DFT results

## a-Si3N4 with 4.3 NH2/nm² and 4.3 NH/nm², reaction N-H* + Ru(EtCp)(NC4H4) → N-Ru(EtCp)* + pyrrole (Ru(EtCp)(NC4H4) = (ethylcyclopentadienyl)(pyrrolyl)ruthenium), simulation cell cross-section 1.16 nm²
r2SCAN+rVV10 results
remark: not checked against measurements; its edge-sharing tetrahedra may be unusually reactive; one patch of a glass that a learned potential made; the slab has a lower form
ΔE_rxn (separated reactants → adsorbed products): 0.21 eV
reaction energy between isolated reactants and isolated products: 1.52 eV
byproduct desorption energy, E_des: 1.31 eV

## amorphous SiO2 with 4.1 OH per 100 Å² of surface, reaction O-H* + HfCp(NMe2)3 → O-Hf(C5H5)(NMe2)2* + HNMe2 (HfCp(NMe2)3 = (cyclopentadienyl)tris(dimethylamido)hafnium) at a full inhibitor layer of butanoic acid (bound by nPrCOOH + OH* → C4H7O2* + H2O; 3.4 per nm²), less one molecule per cell,, simulation cell cross-section 1.45 nm²
ωB97M-V//r2SCAN+rVV10 results
remark: not checked against measurements; one patch of a glass that a learned potential made; the slab has a lower form
ΔE_rxn (separated reactants → adsorbed products): -2.46 eV

## elementary step WO(C2H5)Cl3* + * → WO(C2H4)Cl3* + H* on W(110)
optB88-vdW//rev-vdW-DF2 results
remark: this method puts whole depositions too far uphill; a bond is so stretched that an adsorbate may be little more than its pieces
surface reaction energy ΔE, each adsorbate in its own cell: -0.55 eV

## reaction CO* → C* + O* on Si-terminated tetragonal MoSi2(112)
optB88-vdW//rev-vdW-DF2 results
remark: not checked against measurements; the surface itself rearranges
surface reaction energy ΔE, each adsorbate in its own cell: -0.70 eV